Computed values

Compound & System & Method & Remark & Impurity segregation energy at its preferred segregation site, relative to its preferred site in bulk iridium (negative if bound) [eV] \\
\hline
B at the Σ11 STGB (boundary plane (113), tilt axis [1-10]) in fcc Ir & 1.17 solute atoms per nm² & r2SCAN meta-GGA & this method missed its lab check & -1.12 \\